Calculated properties

Calculations on HfWO5 (space group I4mm) with GGA-PBE yield a volume per atom of 19.6 A^3/atom.